Simulation summary

crystal & system & theory & remark & result \\
\hline
W(110) (clean surface) & reaction Hf(NMe2)4 → C8H23HfN4* + H* (by C-H scission; Hf(NMe2)4 = tetrakis(dimethylamido)hafnium) at a full inhibitor layer of trimethoxy(phenyl)silane (bound by SiPh(OMe)3 → SiC9H13O3* + ½ H2; 1.3 per nm²), supercell area 1.48 nm², p_gas = 10 Pa & transition-state theory on rev-vdW-DF2//r2SCAN+rVV10 & not checked against measurements; assumes that the H is carried off; other bonds change too; with estimated vibrations & log10 of the net turnover frequency in s⁻¹ at 150 °C, neglecting competing reactions -4.8; log10 of the net turnover frequency in s⁻¹ at 250 °C, neglecting competing reactions -5.2; log10 of the net turnover frequency in s⁻¹ at 350 °C, neglecting competing reactions -5.4 \\
β-Si3N4(0001) surface terminated with 6.0 OH nm⁻² and 6.0 NH nm⁻² & reaction O-H* + MoO2(acac)2 → O-MoO(OH)(acac)2* (MoO2(acac)2 = bis(acetylacetonato)dioxomolybdenum), supercell area 1.50 nm², p_gas = 10 Pa & transition-state theory on r2SCAN+rVV10 & this method missed its lab check on sticking probabilities; a higher saddle may lie on the way; an unconfirmed saddle; from a constrained structure, not a true saddle; the product can fall back, so it assumes a further step that takes 1 s; the slab has a lower form; with estimated vibrations & log10 of the net turnover frequency in s⁻¹ at 150 °C, neglecting competing reactions -7.8; log10 of the net turnover frequency in s⁻¹ at 250 °C, neglecting competing reactions -9.1; log10 of the net turnover frequency in s⁻¹ at 350 °C, neglecting competing reactions -10.3; log10 of the net turnover frequency in s⁻¹ at 450 °C, neglecting competing reactions -11.1 \\
Ru(0001) (clean surface) & reaction HfCpCl3 → C5H4Cl3Hf* + H* (by C-H scission; HfCpCl3 = trichloro(cyclopentadienyl)hafnium), supercell area 1.01 nm², p_gas = 10 Pa & transition-state theory on optB88-vdW//r2SCAN+rVV10 & r2SCAN+rVV10 missed its lab check on sticking probabilities; assumes that the H is carried off; the adsorbed molecule has a nearly broken bond & log10 of the net turnover frequency in s⁻¹ at 150 °C, neglecting competing reactions 0.4; log10 of the net turnover frequency in s⁻¹ at 250 °C, neglecting competing reactions 2.8; log10 of the net turnover frequency in s⁻¹ at 350 °C, neglecting competing reactions 3.9; log10 of the net turnover frequency in s⁻¹ at 450 °C, neglecting competing reactions 4.0 \\
dried amorphous SiO2, with strained, exposed Si and 1.4 free OH per nm² & reaction Ru(tmm)(CO)3 → Ru(tmm)(CO)2* + CO (Ru(tmm)(CO)3 = tricarbonyl(trimethylenemethane)ruthenium) at a full inhibitor layer of aniline (bound by aniline → C6H6N* + H*; 1.4 per nm²), 1.45 nm² cell, gas at 10 Pa & transition-state theory on r2SCAN+rVV10 & not checked against measurements; an unconfirmed saddle; one patch of a glass that a learned potential made; the slab has a lower form; with estimated vibrations & log10 of the net turnover frequency in s⁻¹ at 150 °C, neglecting competing reactions -15.1; log10 of the net turnover frequency in s⁻¹ at 250 °C, neglecting competing reactions -12.4; log10 of the net turnover frequency in s⁻¹ at 350 °C, neglecting competing reactions -10.6 \\
OH-terminated amorphous HfO2 (6.7 OH nm⁻²) & reaction C5H13O2Si* + H2O → C5H14O3Si + H* at a full inhibitor layer of trimethoxy(propyl)silane (bound by Si(nPr)(OMe)3 + H* → SiC5H13O2* + CH4O; 2.5 per nm²), supercell area 1.19 nm², p_gas = 10 Pa & transition-state theory on optB88-vdW//r2SCAN+rVV10 & r2SCAN+rVV10 missed its lab check on layers' densities and losses; a higher saddle may lie on the way; one patch of a glass that a learned potential made; the loss may only thin the layer; with estimated vibrations & log10 of the net turnover frequency in s⁻¹ at 150 °C, neglecting competing reactions -9.9; log10 of the net turnover frequency in s⁻¹ at 250 °C, neglecting competing reactions -8.0; log10 of the net turnover frequency in s⁻¹ at 350 °C, neglecting competing reactions -6.6; log10 of the net turnover frequency in s⁻¹ at 450 °C, neglecting competing reactions -5.6 \\
amorphous Al2O3 with 7.2 OH per nm² & reaction O-H* + HfCl4 → O-HfCl3* + HCl at a full inhibitor layer of (dimethylamino)trimethylsilane (bound by SiMe3(NMe2) + H* → SiC3H9* + C2H7N; 2.7 per nm²), 1.11 nm² cell, gas at 10 Pa & transition-state theory on ωB97M-V//r2SCAN+rVV10 & not checked against measurements; one patch of a glass that a learned potential made; the slab has a lower form; with estimated vibrations & log10 of the net turnover frequency in s⁻¹ at 150 °C, neglecting competing reactions 2.0; log10 of the net turnover frequency in s⁻¹ at 250 °C, neglecting competing reactions 1.3; log10 of the net turnover frequency in s⁻¹ at 350 °C, neglecting competing reactions 0.8 \\
bare (100) face of TiN & reaction Mo(PhEt)2 → C16H19Mo* + H* (by C-H scission, on the surface's metal atoms; Mo(PhEt)2 = bis(ethylbenzene)molybdenum) at a full inhibitor layer of trimethoxy(propyl)silane (bound by Si(nPr)(OMe)3 → SiC5H13O2* + CH3O*; 1.7 per nm²), less one molecule per cell,, supercell area 1.78 nm², p_gas = 10 Pa & transition-state theory on optB88-vdW//r2SCAN+rVV10 & not checked against measurements; an unconfirmed saddle; its electronic state is in doubt; with estimated vibrations & log10 of the net turnover frequency in s⁻¹ at 150 °C, neglecting competing reactions -2.4; log10 of the net turnover frequency in s⁻¹ at 250 °C, neglecting competing reactions -2.3; log10 of the net turnover frequency in s⁻¹ at 350 °C, neglecting competing reactions -2.2 \\